Computed values

* RuCoAg2 (P-3m1), Mg substituting for Ag (next to 9 Ag and 3 Ru), 25% Mg: r2SCAN cell length a 2.754 Å, c lattice constant 18.12 Å, average distance from the dopant site to its 12 nearest neighbors 2.777 Å, lattice volume change on a per-atom basis -0.215 %
* BaYMnS4 (P21/m), Ca substituting for Ba, 1 in 4: HSE06 (remark: doubtful: it includes the strain energy of another functional's geometry) substitutional energy 0.84 eV
* MnPt3Cu (Cmcm, orthorhombic): HSE06 (remark: not the ground state) DOS within ~0.2 eV of E_F 0.361 states/eV per atom, spin polarization ratio near the Fermi energy -10.92 %, maximum atom-resolved spin moment 4.322 μB
* SrIrGe3 (I4mm, tetragonal), (100) face, 11.1 Å thin film: r2SCAN mean NN distance 2.600 Å, film thickness (nucleus to nucleus) 9.193 Å, separation of the closest pair of atoms 2.403 Å
* TaFe4Al3 (P4/mmm, tetragonal), neutral aluminum vacancy (next to 5 Al, 8 Fe and 1 Ta), 32-atom simulation cell: BEEF-vdW (remark: doubtful) net spin magnetic moment per cell 9.946 μB
* Cd3SSe2 (Cc, monoclinic): r2SCAN atomic volume 27.7 Å3/atom
* Nb2VAu (P4/mmm, tetragonal), (110) face, 4.6 Å thin film: HSE06 WF 4.15 eV
* Sc3InHf2N6 (Pm, monoclinic), neutral boron interstitial, 24-atom host supercell, chemical potentials taken from the elemental phases: r2SCAN formation energy E_f 4.67 eV
* PdPb2, (100) film, about 14 Å thick: LDA (remark: doubtful) DOS within ~0.2 eV of E_F 0.565 states/eV per atom
* MoPt2Si3 (Pmc21), neutral Pt-on-Si antisite (next to 4 Mo and 2 Pt), 24-atom cell: MS1 DOS within ~0.4 eV of E_F 0.342 states/eV per atom
* Mg4Pt5Sn6 (Cm, monoclinic), neutral magnesium antisite on the platinum site (site 4 of 5), 45-atom simulation cell: HSE06 DOS within ~0.4 eV of E_F 0.324 states/eV per atom
* RuIr (P-3m1): PET-OMat-S (machine-learned potential) atomic volume 14.2 Å3/atom
* Ag9ZnIn2 (P4/mmm, tetragonal), neutral indium antisite on the silver site (site 3 of 4), 24-atom host supercell, chemical potentials taken from the elemental phases: PBEsol (remark: doubtful) formation energy E_f 0.32 eV
* MgCN2 (R-3m, rhombohedral): HSE06+SOC calculated widest DOS gap near the Fermi level E_F 5.155 eV, calculated HOMO-LUMO gap 5.155 eV
* Ge3Si2 (Imm2, orthorhombic), silicon-site tin (site 2 of 4), 1 in every 20 substituted: HSE06 calculated widest DOS gap near the Fermi level E_F 0.870 eV, calculated HOMO-LUMO gap 0.870 eV; vs lab value: Si0.4Ge0.6 (alloy, amorphous): optical gap = 1.41 eV (film, hydrogenated alloy)
* SbScO3 (R3m, rhombohedral): HSE06+BSE index of refraction n at a wavelength of 589 nm accounting for electron-hole attraction 2.266